First-principles data

| Crystal | Case | Theory | Remark | Preferred charge state in the p-type limit (Fermi level at the Al₀.₂₅Ga₀.₇₅N VBM) [e] | Stable defect charge state at E_F = E_C of Al₀.₂₅Ga₀.₇₅N [e] |
|---|---|---|---|---|---|
| N vacancy in the near-interface region of Si₃N₄ on polar-face Al₀.₂₅Ga₀.₇₅N | Al₀.₂₅Ga₀.₇₅N (0001̄) N-face against Si₃N₄, interface 2, 5.9 Å into Al₀.₂₅Ga₀.₇₅N, site bonded to 2 Al + 2 Ga | TASK | one site in one model; shallow levels aren't counted | 1 | -1 |